pucherite (VBiO$_4$), (010) facet, film 5.9 angstroms in thickness
functional: hybrid DFT (HSE06)
ionization potential (IP): 8.4 eV

trigonal GaInSTe in P-3m1, #164, 2D slab, 1L
functional: HSE06+D3
remark: doubtful
ionization potential (IP): 5.4 eV

orthorhombic AlInAsSb(110) in Pmn2$_1$, #31, film 11.2 angstroms in thickness
functional: DFT-PBEsol
ionization potential (IP): 4.9 eV

α-cristobalite GeO$_2$(100) in P4$_1$2$_1$2, #92, film 5.0 angstroms in thickness
functional: DFT-PBEsol
ionization potential (IP): 8.4 eV

YAgS2 in P-421m, (001) surface, 8.2 Å film
functional: hybrid DFT (HSE06)
ionization potential (IP): 6.2 eV

monoclinic TaScO$_4$ in P2/m, #10, 2D slab, 3 layers thick
functional: TASK
ionization potential (IP): 8.3 eV

monoclinic MnCa$_5$P$_4$(010) in Cm, #8, film 4.0 angstroms in thickness
functional: hybrid DFT (HSE06)
remark: not the ground state
ionization potential (IP): 3.7 eV

GeAs$_2$, neutral Ge vacancy (site 2 of 2) in a sheet, supercell size: 48 atoms
functional: WC
ionization potential (IP): 5.2 eV

rhombohedral Y$_5$P$_4$Sb(11-20) in R-3m, #166, film 4.0 angstroms in thickness
functional: DFT-PBEsol
ionization potential (IP): 4.2 eV

K2NaNbO4 in I-4, (100) surface, 5.7 Å film
functional: hybrid DFT (HSE06)
ionization potential (IP): 5.7 eV

Rb2HfCl6, (10-11) film, about 12 Å thick ({111} on the underlying cubic axes)
functional: hybrid DFT (HSE06)
ionization potential (IP): 7.8 eV

monoclinic Hg$_2$Cd$_3$S$_3$Se$_2$(100) in C2, #5, film 18.8 angstroms in thickness
functional: DFT (r2SCAN)
ionization potential (IP): 6.1 eV